Simulation summary

| Crystal | Space group | System | Method | Result | lab value |
|---|---|---|---|---|---|
| In3Sn | I4/mmm | - | PET-OMat-S (machine-learned potential) | stiffness matrix element C44 10.05 GPa; highest Γ-point phonon frequency of the simulation cell 99.81 cm⁻¹; ν_VRH 0.437 | - |
| B2 NiAl | Pm-3m | - | DFT-PBEsol | stiffness matrix element C44 128.6 GPa; ν_VRH 0.302; longitudinal sound velocity v_l (polycrystalline) 6.790 km/s; polycrystalline transverse sound velocity 3.619 km/s; elastic-constant Debye temperature T_D 529.9 K | C44 = 112.1 GPa (B2), Poisson's ratio = 0.31 (CsCl type (B2)) |
| ZrTaNb2N4 | P4mm | - | PET-OMat-S (machine-learned potential) | stiffness matrix element C44 50.99 GPa; ν_VRH 0.336; longitudinal sound velocity v_l (polycrystalline) 6.651 km/s; polycrystalline transverse sound velocity 3.308 km/s; elastic-constant Debye temperature T_D 493.3 K | - |
| Al2PAs | R-3m | - | MACE-MPA-0 (machine-learned potential) | stiffness matrix element C44 49.10 GPa; ν_VRH 0.300; longitudinal sound velocity v_l (polycrystalline) 6.258 km/s; polycrystalline transverse sound velocity 3.347 km/s; elastic-constant Debye temperature T_D 431.1 K | - |
| WGe2Ru | Fm-3m | - | DFT-PBEsol | stiffness matrix element C44 36.71 GPa; ν_VRH 0.396; longitudinal sound velocity v_l (polycrystalline) 4.842 km/s; polycrystalline transverse sound velocity 2.007 km/s; elastic-constant Debye temperature T_D 278.6 K | - |
| chalcopyrite lithium gallium ditelluride | I-42d | at 2 GPa | PET-OMAD-S (machine-learned potential) | stiffness matrix element C44 19.95 GPa; ν_VRH 0.338; longitudinal sound velocity v_l (polycrystalline) 3.364 km/s; polycrystalline transverse sound velocity 1.663 km/s; elastic-constant Debye temperature T_D 184.0 K | - |
| Li2AuSn | F-43m | at 16 GPa | DFT-PBEsol | stiffness matrix element C44 69.17 GPa; ν_VRH 0.382 | - |
| Al3Ag | P4/mmm | - | MACE-MPA-0 (machine-learned potential) | stiffness matrix element C44 15.91 GPa; ν_VRH 0.389; longitudinal sound velocity v_l (polycrystalline) 4.973 km/s; polycrystalline transverse sound velocity 2.118 km/s; elastic-constant Debye temperature T_D 278.9 K | - |
| Al4As3Sb | I-42m | - | PET-OMAD-S (machine-learned potential) | stiffness matrix element C44 45.69 GPa; ν_VRH 0.264; empirically predicted hardness H_V 5.242 GPa; longitudinal sound velocity v_l (polycrystalline) 5.287 km/s; polycrystalline transverse sound velocity 2.993 km/s; elastic-constant Debye temperature T_D 341.9 K | - |
| NbRuRhCu | P4mm | - | PET-OMat-S (machine-learned potential) | stiffness matrix element C44 76.37 GPa; ν_VRH 0.347; longitudinal sound velocity v_l (polycrystalline) 5.447 km/s; polycrystalline transverse sound velocity 2.634 km/s; elastic-constant Debye temperature T_D 360.7 K | - |
| rock-salt lanthanum monotelluride | - | - | DFT-r2SCAN | stiffness matrix element C44 9.54 GPa; orientationally averaged unscreened plasma frequency 4.949 eV; mean ρ_0 × λ over crystal directions 14.21 10⁻¹⁶ Ω m²; ν_VRH 0.324 | - |
| Ti3HfCN3 | P4mm | - | SevenNet-0 (machine-learned potential) | stiffness matrix element C44 103.7 GPa; ν_VRH 0.284; longitudinal sound velocity v_l (polycrystalline) 7.909 km/s; polycrystalline transverse sound velocity 4.346 km/s; elastic-constant Debye temperature T_D 661.2 K | - |